monoclinic C$_6$H$_{14}$Se$_5$ in No. 5, under 3 GPa pressure by HSE06+D3 (remark: doubtful) => directional harmonic mean hole mass ⟨1/m$_h$*⟩⁻¹ 1.271 m_0